Compound, System, Functional, Remark, Result
amorphous 2:3:1 indium-gallium-zinc oxide, "Ga atom (bonded to 4 O; 2.95 Å from the defect) at an O vacancy (charge +2; the missing O was bonded to 1 In and 2 Ga; nearest metals In at 1.9 Å, Ga at 2.5 Å, Ga at 2.6 Å, Ga at 3.0 Å and Ga at 3.3 Å)", r2SCAN, such values missed their lab check; a learned potential made the glass, quadrupole coupling C_Q of ⁷¹Ga 15.9 MHz; field-gradient asymmetry η 0.45
non-polar orthorhombic (Pbcn) HfO2 with Si on 3.12% of the cation sites and Sn on 3.12% of the cation sites, "stress-free, one quasi-random Hf30SiSnO64 cell", HSE06 on r2SCAN+rVV10 geometries, not checked against measurements, highest filled level relative to the polar Pca21 phase's (aligned at the anions) -0.25 eV; lowest empty level relative to the polar Pca21 phase's (aligned at the anions) 0.19 eV
gas-phase ion-pair formation e⁻ + S(OH)(OtBu) → S(OH)⁻ + OtBu⁺ (rearranged) + e⁻, -, PBE0-D3(BJ)//ωB97X-D3(BJ), not checked against measurements, thermochemical threshold energy at 0 K 7.13 eV
Cu(111) (clean), "band of the antisymmetric Mo-O stretch of O bonded to Cu and Mo (one mode per cell) at the reacting site after the step MoO2Cl2 → MoO2Cl* + Cl*, supercell cross-section 0.9 nm²", rev-vdW-DF2, the product may have lower forms, mean length of the stretching bonds 1.741 Å
SiO2 on the polar faces of GaN, O atom (bonded to 2 Si at 1.56 to 1.66 Å with an angle of 168°; 2.4 Å from the defect's centre; 3.2 Å into the amorphous SiO2 from the interface at the Ga face (0001) of GaN) at an O vacancy (charge +2; 2.5 Å into the amorphous SiO2 from the interface at the Ga face (0001) of GaN) in a stack, HSE06 ΔSCF, atoms' shifts narrowly missed their lab check; one small model of the interface; a bond of the stack has broken; this charge may be bound only by the small cell, core-level O 1s binding-energy shift (relative to the same atom without the defect) 2.35 eV
amorphous InGaZnO4, "O atom (bonded to 2 In and 1 Zn; 2.73 Å from the defect) at an O vacancy holding one H (charge -1; as H on metal; the missing O was bonded to 1 Ga and 3 Zn; nearest metals Zn at 1.6 Å, Zn at 1.8 Å, Ga at 1.9 Å, Zn at 2.0 Å and In at 3.4 Å)", LAK on r2SCAN geometries, "such values missed their lab check; a learned potential made the glass; metals trap two of the electrons, and in HSE06 such forms are almost never as stable as charge +1", quadrupole coupling C_Q of ¹⁷O 4.80 MHz
"H-covered Si0.5Ge0.5(100) surface (2×1, 1 H on each dimer atom)", "etch step (*Ge)2(*SiH)Ge• + Br2(g) → (*Ge)2(*SiH)GeBr + Br(g) (the dangling bond taking Br from Br2), supercell cross-section 1.22 nm²", RPBE//r2SCAN+rVV10, not checked against measurements; one random arrangement of the alloy; other bonds change too; without the halogen atom's spin-orbit coupling, reaction energy (from the separated reactants to the separated products) -0.77 eV
a-Ga-Zn-O (cation ratio Ga:Zn = 1:5), "Zn atom (bonded to 4 O; 3.03 Å from the defect) at an O vacancy holding one H (charge +1; as H on metal; the missing O was bonded to 4 Zn; nearest metals Zn at 1.8 Å, Zn at 1.9 Å, Zn at 2.6 Å, Zn at 2.7 Å and Zn at 3.1 Å)", r2SCAN, "not checked against measurements; a learned potential made the glass; without the cell's charged background, about 0.2 eV higher per unit of positive charge; with the core hole its sign may differ", initial-state Zn 1s binding-energy shift (relative to its element's mean in the defect-free film) 0.47 eV; initial-state Zn 1s binding-energy shift (relative to the same atom without the defect) -0.09 eV